DFT results

## Y₂CoP (space group P2₁/m)
r2SCAN results
states at the Fermi level: 0.34 per eV per atom

## Y₁₆Mg₃Ni₄Al (space group R3m)
r2SCAN results
states at the Fermi level: 1.03 per eV per atom

## CaMg₈Cu₄ (space group I4/mmm)
r2SCAN results
states at the Fermi level: 0.41 per eV per atom

## YAg₂Ga (space group P6₃/mmc)
r2SCAN results
states at the Fermi level: 0.54 per eV per atom